tetragonal TbZrSb in No. 139 was studied in DFT-PBEsol, where its mean atomic volume equals 24.4 Å³ per atom.